First-principles data

formula  space group  system  functional  remark  result
molybdenum phosphide (MoP)  P-6m2  (11-20) facet, 9.6 Å film  PBE  doubtful: it includes the strain energy of another functional's geometry  surface energy 2.4 J/m²
Ga2AlNAs2  Imm2  point defect Sn_Ga (next to 4 As), 1 in 10  PBE+D3  -  theoretical gap between filled and empty levels 0.000 eV